DFT results

SrMgPdAg (space group R3m), substitutional Ni on the Pd site, 1 in 8 / HSE06 / density of states within about 0.4 eV of the Fermi energy: 0.340 states/eV per atom
A15 Nb3Te, substitutional N on the Te site, 1 in 8 / r²SCAN / density of states within about 0.4 eV of the Fermi energy: 0.515 states/eV per atom
Sc3SeS2 (space group Immm), neutral Se vacancy, 30-atom cell / HSE06 / density of states within about 0.4 eV of the Fermi energy: 0.459 states/eV per atom
hexagonal dichromium nitride, substitutional Fe on the Cr site, 16.7% Fe / optB88-vdW / density of states within about 0.4 eV of the Fermi energy: 1.055 states/eV per atom / spin polarisation of the electronic states near the Fermi level: -10.89 % / net μ_spin per cell: 1.312 μ_B / maximum spin magnetic moment on a single atom: 1.656 μ_B
Cu14ZnIn (space group P4/mmm) / r²SCAN / density of states within about 0.4 eV of the Fermi energy: 0.286 states/eV per atom
Zr2Ti3N5 (space group Immm) / r²SCAN+SOC / density of states within about 0.4 eV of the Fermi energy: 0.421 states/eV per atom
RhCu2In (space group P4/mmm) / optPBE-vdW / density of states within about 0.4 eV of the Fermi energy: 0.281 states/eV per atom
ScPd2Pb (space group Fm-3m) / LAK / density of states within about 0.4 eV of the Fermi energy: 0.451 states/eV per atom
ZrWTi3C5 (space group R3m), neutral W-on-Zr antisite, 40-atom cell / PBEsol / density of states within about 0.4 eV of the Fermi energy: 0.298 states/eV per atom
Al2C (space group P-3m1), substitutional Cd on the Al site, 1 in 18 / LDA / density of states within about 0.4 eV of the Fermi energy: 0.184 states/eV per atom
W2CoNi2Si4 (space group Imm2) / PBEsol / density of states within about 0.4 eV of the Fermi energy: 0.523 states/eV per atom / shear modulus (VRH average): 73.81 GPa / Hill Young's modulus E_H: 197.2 GPa / Poisson's ratio from the Hill-averaged bulk and shear moduli: 0.336 / v_L (polycrystal): 5.842 km/s / polycrystalline transverse sound velocity: 2.904 km/s
La2Pt3Ga4Al (space group P-4m2) / rev-vdW-DF2 / density of states within about 0.4 eV of the Fermi energy: 0.565 states/eV per atom
MgY2Ag (space group Fm-3m), Cu substituting for Ag, 1 in 8 / PBEsol / density of states within about 0.4 eV of the Fermi energy: 1.051 states/eV per atom
Mg9In2Al (space group P4/mmm) / optB88-vdW / density of states within about 0.4 eV of the Fermi energy: 0.392 states/eV per atom
YPt2Pd (space group P4/mmm), substitutional Ni on the Pt site, 1 in 16 / HSE06 / density of states within about 0.4 eV of the Fermi energy: 0.438 states/eV per atom
Mn6Fe3CoGe6 (space group P312) / PBEsol / density of states within about 0.4 eV of the Fermi energy: 0.845 states/eV per atom / spin polarisation of the electronic states near the Fermi level: -46.09 % / maximum spin magnetic moment on a single atom: 2.861 μ_B / alloy formation enthalpy from the P63/mcm parent compounds Mn3Fe2Ge3 and Mn3Co2Ge3: 9.051 meV per atom
Ag5Se (space group P-62m) / PBEsol / density of states within about 0.4 eV of the Fermi energy: 0.195 states/eV per atom
L12 NbRu3, substitutional La on the Nb site, 1 in 8 / optB88-vdW / density of states within about 0.4 eV of the Fermi energy: 1.147 states/eV per atom
Hf3Zr2N4 (space group C2/m) / PBEsol / density of states within about 0.4 eV of the Fermi energy: 0.386 states/eV per atom
TaPt2Si3 (space group Pmc21) / r²SCAN+SOC / density of states within about 0.4 eV of the Fermi energy: 0.282 states/eV per atom
Mo2Ga2C (space group P63/mmc), substitutional Fe on the Mo site, 1 in 16 / HSE12 / density of states within about 0.4 eV of the Fermi energy: 0.240 states/eV per atom / spin polarisation of the electronic states near the Fermi level: -1.52 % / net μ_spin per cell: 1.813 μ_B / maximum spin magnetic moment on a single atom: 3.084 μ_B
NbRu2Al (space group Fm-3m), substitutional Ca on the Nb site, 1 in 8 / AM05 / density of states within about 0.4 eV of the Fermi energy: 0.511 states/eV per atom
ZrPd3 (space group I4/mmm), neutral Zr-on-Pd antisite (site 2 of 2), 32-atom cell / r²SCAN / density of states within about 0.4 eV of the Fermi energy: 0.419 states/eV per atom
La2O (space group P4/mmm) / MS-B86bl / density of states within about 0.4 eV of the Fermi energy: 0.887 states/eV per atom
Ca2NiSn2 (space group C2/m), neutral Ni vacancy, 30-atom cell / r²SCAN / density of states within about 0.4 eV of the Fermi energy: 0.511 states/eV per atom
Nb2CoAl3 (space group P63/mmc) / optB86b-vdW / density of states within about 0.4 eV of the Fermi energy: 0.694 states/eV per atom
Hf2W10Mo9C21 (space group P3), middle pair / r²SCAN+SOC / density of states within about 0.4 eV of the Fermi energy: 0.297 states/eV per atom
IrAgBi2O8 (space group P2/m) / HSE06 / density of states within about 0.4 eV of the Fermi energy: 0.347 states/eV per atom
Ca3CrN3 (space group Cmcm), neutral Ca vacancy (site 1 of 2), 28-atom cell / r²SCAN / density of states within about 0.4 eV of the Fermi energy: 0.186 states/eV per atom / spin polarisation of the electronic states near the Fermi level: 48.02 % / net μ_spin per cell: 2 μ_B
YIr2 (space group P63/mmc), substitutional Ta on the Y site, 25% Ta / HSE12 / density of states within about 0.4 eV of the Fermi energy: 0.353 states/eV per atom
Ca2Rh4InSb3 (space group C222), substitutional Bi on the Sb site (4-fold site), 1 in 9 / PBEsol / density of states within about 0.4 eV of the Fermi energy: 0.583 states/eV per atom
Hf2InTe4 (space group P2/m) / BEEF-vdW / density of states within about 0.4 eV of the Fermi energy: 0.451 states/eV per atom